At the HSEsol level, BaMnAs [P4/nmm] (at 4.5 GPa) (remark: doubtful: it relaxed to a cell whose proportions differ from the given one's by over 8%) shows an elastic stiffness c44 of -4.77 GPa and a maximum site-projected spin moment of 4.271 μ_B.
At the SOGGA level, ZnRhTe [F-43m] (in the MnRhTe lattice) shows an elastic stiffness c44 of 23.36 GPa, a Hill-averaged Poisson ratio of 0.425, an aggregate compressional wave velocity V$_{P}$ of 4.311 km s⁻¹, a transverse elastic wave velocity in the polycrystal of 1.552 km s⁻¹ and a Debye temperature from elastic wave velocities of 199.2 K.
At the PET-OMat-S (machine-learned potential) level, Mo$_{2}$Co$_{3}$Ni$_{3}$ [P-6m2] shows an elastic stiffness c44 of 94.36 GPa, a Hill-averaged Poisson ratio of 0.302, an aggregate compressional wave velocity V$_{P}$ of 6.280 km s⁻¹, a transverse elastic wave velocity in the polycrystal of 3.347 km s⁻¹ and a Debye temperature from elastic wave velocities of 491.5 K.
At the SevenNet-l3i5 (machine-learned potential) level, MgAl$_{2}$SnO$_{6}$ [R3] shows an elastic stiffness c44 of 89.59 GPa, a Hill-averaged Poisson ratio of 0.268, an aggregate compressional wave velocity V$_{P}$ of 8.018 km s⁻¹, a transverse elastic wave velocity in the polycrystal of 4.512 km s⁻¹ and a Debye temperature from elastic wave velocities of 692.4 K.
At the r2SCAN level, Mo$_{2}$AuSe$_{4}$ [Fd-3m] (remark: not the ground state) shows an elastic stiffness c44 of 23.37 GPa, a maximum site-projected spin moment of 2.220 μ_B, a Hill-averaged Poisson ratio of 0.398, an aggregate compressional wave velocity V$_{P}$ of 3.861 km s⁻¹, a transverse elastic wave velocity in the polycrystal of 1.590 km s⁻¹ and a Debye temperature from elastic wave velocities of 188.0 K.
According to SevenNet-l3i5 (machine-learned potential), Cu$_{6}$PNbS$_{8}$ [P-4m2] has an elastic stiffness c44 of 10.83 GPa, a Hill-averaged Poisson ratio of 0.312, an aggregate compressional wave velocity V$_{P}$ of 3.528 km s⁻¹, a transverse elastic wave velocity in the polycrystal of 1.842 km s⁻¹ and a Debye temperature from elastic wave velocities of 219.3 K.
According to PET-OMat-S (machine-learned potential), W$_{3}$Si$_{2}$ [P4/mbm] (in the Nb$_{3}$Si$_{2}$ lattice) has an elastic stiffness c44 of 68.68 GPa, a Hill-averaged Poisson ratio of 0.393, an aggregate compressional wave velocity V$_{P}$ of 3.898 km s⁻¹, a transverse elastic wave velocity in the polycrystal of 1.635 km s⁻¹ and a Debye temperature from elastic wave velocities of 218.1 K.
At the PBEsol level, HgSbP [R3m] shows an elastic stiffness c44 of 4.36 GPa, a Hill-averaged Poisson ratio of 0.361, an aggregate compressional wave velocity V$_{P}$ of 2.167 km s⁻¹, a transverse elastic wave velocity in the polycrystal of 1.010 km s⁻¹ and a Debye temperature from elastic wave velocities of 116.2 K.